First-principles data

With r²SCAN+rVV10, we obtain for brookite TiO2 with 7 Sn for Ti in 8 formula units (one quasi-random cell, stress-free, space group P1) (remark: not checked against measurements; the brookite cell's phonons weren't tested) a mean bond length of Sn of 2.058 Å, an effective coordination number of Sn of 6, a mean bond length of Ti of 1.970 Å and an effective coordination number of Ti of 5.9.